splitting of surface-bound C₂H₂ into 2 surface-bound CH fragments on silicon-terminated Mo₃Si(110)
functional: r2SCAN+rVV10//rev-vdW-DF2
remark: not checked against measurements
reaction energy (each species adsorbed separately): 0.45 eV

vapor-phase elimination of atomic F from SF₃Br to give SF₂Br
functional: B2GP-PLYP-D3(BJ)//ωB97X-D3(BJ)
remark: not checked against measurements
bond dissociation energy at 0 K: 3.59 eV

amorphous In-Ga-O with In:Ga = 2:1, In atom (neighbours O at 2.10, 2.10, 2.12, 2.15, 2.27 and 2.56 Å; nearest metal Ga at 3.29 Å), quenched structure 2, no defects
functional: r2SCAN
remark: not checked against measurements; a learned potential made the glass
initial-state In 1s binding-energy shift (relative to its element's mean in the defect-free film): -0.10 eV

Ga(NMe2)3 adsorbed on hydroxylated α-Al2O3(0001), with 15.3 bridging OH per nm², not dissociated, surface concentration 0.73E14 cm-2
functional: r2SCAN+rVV10
net Bader charge on the adsorbate: 0.05 e
vacuum level shift on adsorption: 0.28 eV

underdense amorphous InGaZnO₄ of density 5.24 g/cm³, hydroxyl's H at interstitial H (charge -1; with two electrons trapped on metals)
functional: r2SCAN
remark: such values missed their lab check, which had only other elements; a learned potential made the glass; some sites may ionize in a larger cell; some sites aren't minima in HSE06; most sites include a lasting rearrangement of the glass; most sites are probably less stable than at charge +1
size of the quadrupole coupling C_Q of ²H (mean over 32 sites): 0.263 MHz
size of the quadrupole coupling C_Q of ²H (lowest of 32 sites): 0.168 MHz
size of the quadrupole coupling C_Q of ²H (highest of 32 sites): 0.317 MHz
scatter (1σ) of the size of the quadrupole coupling C_Q of ²H (over 32 sites): 0.041 MHz
size of the quadrupole coupling C_Q of ²H (mean over the 3 sites where its O is bonded to 1 Ga and 1 Zn): 0.269 MHz
size of the quadrupole coupling C_Q of ²H (mean over the 6 sites where its O is bonded to 2 In and 1 Zn): 0.289 MHz

gas-phase dissociative ionization e⁻ + RuCpMe → RuMe⁺ + Cp + 2 e⁻
functional: PBE0-D3(BJ)//ωB97X-D3(BJ)
remark: not checked against measurements; a ground state's spin is unsure
thermochemical threshold energy at 0 K: 11.19 eV

the reaction Rh(CH2CHCH2)(CO)* → Rh(CO)* + CH2CHCH2* on Rh(111)
functional: rev-vdW-DF2
remark: this method puts whole depositions too far uphill
reaction energy (each species adsorbed separately): 0.10 eV

amorphous Ga-Zn oxide (Ga:Zn = 5:1), hydroxyl's O at interstitial H (charge -1; with two electrons trapped on metals)
functional: LAK ΔSCF on r2SCAN geometries
remark: a learned potential made the glass; some sites may ionize in a larger cell; some sites include a lasting rearrangement of the glass; most sites are probably less stable than at charge +1
scatter (1σ) of the core-level O 1s binding-energy shift (over 8 sites): 0.74 eV

H-covered Si(001)-2×1, with its top three layers of Ge, reaction H* + H* → H2(g) (recombinative desorption) at the two atoms of one dimer (Ge-H and Ge-H), periodic surface cell, 2.36 nm²
functional: HSE06-D3(BJ)//r2SCAN+rVV10 with a ωB97M-V cluster correction
remark: not checked against measurements; other bonds change too; the surface rearranged as it relaxed
reaction energy (to the separated products): 1.49 eV
reaction energy (to the adsorbed products, before desorption): 1.39 eV
desorption energy of the gaseous product: 0.10 eV

acetone adsorbed on Co(0001), with a full layer of H in fcc hollows, coverage 1.19 per nm², reacted: C3H7O (with H from the surface, on Co)
functional: vdW-DF2
remark: not checked against measurements; other products may be lower
reactive adsorption energy from the gas (negative if exothermic): -0.58 eV

In-Ga-Zn oxide (amorphous, 1:4:1 metal atomic ratio), interstitial H (charge 0; as H on metal; nearest metals Zn at 1.7 Å, Zn at 1.8 Å, Ga at 2.9 Å, Ga at 3.0 Å and In at 3.1 Å)
functional: HSE06 on r2SCAN geometries
remark: not checked against measurements; a learned potential made the glass; the structure isn't a minimum in HSE06; this form is never the stable one in HSE06
standard deviation of the whole ESR pattern from In, Ga and H hyperfine splittings: 16.1 mT
standard deviation of the whole ESR pattern from In, Ga and H hyperfine splittings (without the nucleus that adds most): 4.6 mT
participation ratio of the spin (as a share of a cell of about 170 atoms): 0.037

dissociation of cyclo[C(CCH₂)CHCHCHCH]* into cyclo[C(CCH₂)CCHCHCH]* and H* on the Ru/Si-terminated (110) slab of CsCl-type RuSi
functional: rev-vdW-DF2
remark: this method missed its lab check; the barrier may be too low, as DFT didn't follow the whole path
activation barrier from the adsorbed reactant: 0.93 eV
energy of the transition state relative to the gas-phase reactant: -1.66 eV

reaction Ni(CH3N(CH2)CH2CH(CH3)O)(dmap)* → Ni(dmap)* + CH3N(CH2)CH2CH(CH3)O* on Ni-terminated δ-Ni2Si(100) (axes b < a < c), dmap: 1-dimethylamino-2-propoxide
functional: rev-vdW-DF2
remark: this method puts whole depositions too far uphill
reaction energy (each species adsorbed separately): -0.85 eV

gas-phase dissociative electron attachment e⁻ + AsHMe2 → AsMe2 + H⁻
functional: r2SCAN-D4//ωB97X-D3(BJ)
remark: not checked against measurements
thermochemical threshold energy at 0 K: 2.29 eV

breaking of the Si–N bond by two molecules of aqueous HF in a SiF₃-NHSiH₃ cluster representing silicon nitride, explicit solvation by 3 extra waters, 1 molar etchant in preassociated form, associative channel
functional: ωB97M-V/SMD//B3LYP-D4
remark: this method missed its lab check; in ωB97M-V/SMD it lies below a neighboring minimum, so is no barrier from that side
Gibbs energy of the second transition state relative to the separated reactants (H transfer, 25 °C): 5.8 kJ/mol

cubic CoSi₂ (Fm-3m, #225), unsupported nanowire of diameter 0.6 nm with its axis along [100], made, 12 atoms per unit cell, composition Co₄Si₈
functional: r2SCAN
remark: partly reconstructed from the ideal cut; magnetic here, unlike the bulk, perhaps spuriously
density of states at the Fermi level (broadened, with the Fermi level inside its gap): 0.0837 states/(eV atom)

gaseous benzaldehyde, C atom (bonded to H, O and C), isolated molecule
functional: PBEsol ΔSCF on r2SCAN+rVV10 geometries
core-level C 1s binding energy (from the vacuum level, calibrated to one measured line): 292.98 eV
core-level C 1s binding-energy shift (relative to C bonded to 4 H in gaseous CH4): 2.14 eV

monoclinic HfO2 (P21/c), Si on Hf's site next to interstitial O, in its lowest form at each charge
functional: DD-r2SCAN
remark: the supercell may bias an open shell's anisotropy; not checked against measurements
slope of the formation energy with tensile biaxial strain in the (001) plane (charge +1, Fermi level at the valence band top): 142 meV/%
slope of the formation energy with tensile strain under uniaxial stress along [100] (charge +1, Fermi level at the valence band top): 72 meV/%

gas-phase reaction S(NEtMe)2 → S(NEtMe) + NEtMe
functional: a collision-limit estimate on r2SCAN-D4//PBE0-D3(BJ)
remark: not checked against measurements
log10 of an upper bound on the high-pressure rate constant in s⁻¹ (200 °C): 1.9
log10 of an upper bound on the high-pressure rate constant in s⁻¹ (300 °C): 5.2
log10 of an upper bound on the high-pressure rate constant in s⁻¹ (400 °C): 7.4

cubic AlP (F-43m, #216), Shockley partial with its Burgers vector at 30° to the dislocation line, Burgers vector 1/6⟨112⟩, line along ⟨110⟩, glide plane (111), core structure: glide set, with its core atoms paired along the line, dipole array with cores 19 Å apart
functional: r2SCAN
remark: not checked against measurements
core energy (core radius b, mean of the Al and P cores): 0.211 eV/Å
line energy (core, elastic and stacking fault parts, mean of the Al and P cores): 0.459 eV/Å
prelogarithmic elastic factor: 0.134 eV/Å
excess volume per unit length (mean of the Al and P cores): 1.1 Å³/Å

monoclinic HfTe₃ (P2₁/m, #11), r2SCAN cell and atomic positions, with c > a > b
functional: r2SCAN+SOC + Boltzmann transport with a constant mean free path
remark: not checked against measurements; without dispersion, so weakly bound layers or chains may lie too far apart
transverse orbital magnetoresistance Δρ/ρ (averaged over three axes, with field times mean free path at 100 T nm): 1.3 %
transverse orbital magnetoresistance Δρ/ρ (averaged over three axes, with field times mean free path at 1000 T nm): 44 %
longitudinal orbital magnetoresistance Δρ/ρ (averaged over three axes, with field times mean free path at 100 T nm): 0.72 %
longitudinal orbital magnetoresistance Δρ/ρ (averaged over three axes, with field times mean free path at 1000 T nm): 14 %

ZrIr (Cmcm)
functional: TASK
remark: not checked against measurements
Fermi surface area summed over both spins: 17.8 Å⁻²
mean Fermi velocity: 6.99 ×10⁵ m/s
density of states at the Fermi level: 0.310 states/(eV atom)

In-Ga-Zn oxide (amorphous, 1:3:6 metal atomic ratio), Zn atom (bonded to 3 O; to 4 O without the defect; 2.37 Å from the defect) at an O vacancy (charge +2; the missing O was bonded to 1 Ga and 3 Zn; nearest metals Ga at 2.1 Å, Zn at 2.4 Å, Zn at 2.4 Å, Zn at 2.6 Å and Zn at 2.9 Å)
functional: HSE06 on r2SCAN geometries
remark: such values missed their lab check; a learned potential made the glass; includes a lasting rearrangement of the glass
quadrupole coupling C_Q of ⁶⁷Zn: 57.1 MHz

the aqueous cleavage of the Si-O bond of Si(CH3)(OH)2-OH (a cluster model of a low-k organosilicate) by HF with H3O⁺, 3 further explicit waters, etchant at 1 mol/L, its parts already together, associative path
functional: DLPNO-CCSD(T)/CBS//B3LYP-D4 plus ωB97M-V/SMD solvation
remark: this method missed its lab check
Gibbs energy of the reactant complex relative to the separated reactants (25 °C): 25.4 kJ/mol
Gibbs energy of the first transition state relative to the separated reactants (Si-F forms and 3 H transfers, 25 °C): 73.6 kJ/mol
Gibbs energy of the first intermediate relative to the separated reactants (adduct, 25 °C): 20.5 kJ/mol
Gibbs energy of the second intermediate relative to the separated reactants (adduct, 25 °C): 20.1 kJ/mol
Gibbs energy of the product complex relative to the separated reactants (25 °C): -11.6 kJ/mol